{"compound": "CsCdSbP2", "space_group": "C2/m, #12", "method": "PET-MAD-S 1.6 (machine-learned potential)", "remark": "without LO-TO splitting", "highest optical phonon frequency at Γ [1/cm]": 317}
{"compound": "AgAl2Te4", "space_group": "P-42m, #111", "method": "PBEsol", "remark": "without LO-TO splitting", "highest optical phonon frequency at Γ [1/cm]": 346}
{"compound": "Ag2HgGeTe4", "space_group": "Pmn21, #31", "method": "MACE-MPA-0 (machine-learned potential)", "remark": "without LO-TO splitting", "highest optical phonon frequency at Γ [1/cm]": 184}
{"compound": "La4Al3InO12", "space_group": "P-1, #2", "method": "MACE-MPA-0 (machine-learned potential)", "remark": "without LO-TO splitting", "highest optical phonon frequency at Γ [1/cm]": 693}
{"compound": "CrRh6Au", "space_group": "P4/mmm", "method": "PBEsol", "remark": "without LO-TO splitting", "highest optical phonon frequency at Γ [1/cm]": 256}
{"compound": "Cs4WO5", "space_group": "I4, #79", "method": "SevenNet-l3i5 (machine-learned potential)", "remark": "without LO-TO splitting", "highest optical phonon frequency at Γ [1/cm]": 779}
{"compound": "LaSc3O6", "space_group": "R-3", "method": "MACE-MPA-0 (machine-learned potential)", "remark": "without LO-TO splitting", "highest optical phonon frequency at Γ [1/cm]": 585}
{"compound": "PuRu", "space_group": "Pm-3m", "method": "r²SCAN", "remark": "doubtful; without LO-TO splitting", "highest optical phonon frequency at Γ [1/cm]": 129}
{"compound": "NaScS2", "space_group": "R-3m, #166", "system": "-3% uniaxial strain along [11-20]", "method": "PBEsol", "remark": "without LO-TO splitting", "highest optical phonon frequency at Γ [1/cm]": 351}
{"compound": "TiAg4Cu5", "space_group": "P3m1, #156", "method": "EAM (force field)", "remark": "without LO-TO splitting", "highest optical phonon frequency at Γ [1/cm]": 255}
{"compound": "TaNbMo14", "space_group": "Cmmm", "method": "MACE-MPA-0 (machine-learned potential)", "remark": "without LO-TO splitting", "highest optical phonon frequency at Γ [1/cm]": 257}
{"compound": "Ni3Zn2PtCu9", "space_group": "Cm, #8", "method": "PET-OMat-S (machine-learned potential)", "remark": "without LO-TO splitting", "highest optical phonon frequency at Γ [1/cm]": 258}
{"compound": "InGa4P4Sb", "space_group": "Imm2, #44", "method": "PET-MAD-S 1.6+D3(BJ) (machine-learned potential)", "remark": "without LO-TO splitting", "highest optical phonon frequency at Γ [1/cm]": 382}
{"compound": "WAu2Ni2", "space_group": "C2/m, #12", "method": "MACE-MPA-0 (machine-learned potential)", "remark": "without LO-TO splitting", "highest optical phonon frequency at Γ [1/cm]": 195}
{"compound": "Zn5Hg2Se7", "space_group": "R3m, #160", "method": "PET-OMat-S (machine-learned potential)", "remark": "without LO-TO splitting", "highest optical phonon frequency at Γ [1/cm]": 220}
{"compound": "NiNb", "space_group": "Pm-3m, #221", "method": "HSE06", "remark": "without LO-TO splitting", "highest optical phonon frequency at Γ [1/cm]": 102}
{"compound": "Ga2AlPAs2", "space_group": "Imm2, #44", "system": "-1% biaxial strain in the (010) plane", "method": "PBEsol", "remark": "without LO-TO splitting", "highest optical phonon frequency at Γ [1/cm]": 421}
{"compound": "HfPoSe4", "space_group": "P2/m, #10", "method": "rVV10", "remark": "without LO-TO splitting", "highest optical phonon frequency at Γ [1/cm]": 194}
{"compound": "Sr6N2BiAs", "space_group": "Fm-3m", "method": "PBEsol", "remark": "without LO-TO splitting", "highest optical phonon frequency at Γ [1/cm]": 401}
{"compound": "SnHBr3", "space_group": "P63, #173", "method": "MACE-MPA-0+D3(BJ) (machine-learned potential)", "remark": "without LO-TO splitting", "highest optical phonon frequency at Γ [1/cm]": 1938}
{"compound": "ZrSe2O6", "space_group": "P-3m1, #164", "method": "MACE-MPA-0+D3(BJ) (machine-learned potential)", "remark": "without LO-TO splitting", "highest optical phonon frequency at Γ [1/cm]": 917}
{"compound": "RbPbIBr2", "space_group": "Cmc21", "method": "PET-OMat-S (machine-learned potential)", "remark": "without LO-TO splitting", "highest optical phonon frequency at Γ [1/cm]": 132}
{"compound": "Sr2IrGe", "space_group": "R3m, #160", "method": "MACE-MPA-0 (machine-learned potential)", "remark": "without LO-TO splitting", "highest optical phonon frequency at Γ [1/cm]": 172}
{"compound": "Pt2Pb5", "space_group": "R-3m", "method": "PBEsol", "remark": "without LO-TO splitting", "highest optical phonon frequency at Γ [1/cm]": 112}